Computed values

1. B interstitial in the (131) twin boundary of TiSi2 with the C54 structure, 0.73 nm² of boundary area per solute atom, cell axes in order of increasing length a, b, c: DFT (PBEsol) (remark: not checked against measurements) segregation energy of the most favorable segregation site, with respect to an interstitial site in bulk TiSi2 (negative for binding) -0.28 eV